Calculated properties

Formula; Symmetry; Method; Remark; Energy of mixing from Zr3TaC and Ge3TaC in the Pm-3m structure [meV/atom]
ZrGe5Ta2C2; I4/mmm; HISS; doubtful: the cell and its end members may not have kept one structure; -175.7
Zr3Ge3Ta2C2; Fmmm; r²SCAN; doubtful: the cell and its end members may not have kept one structure; -133.0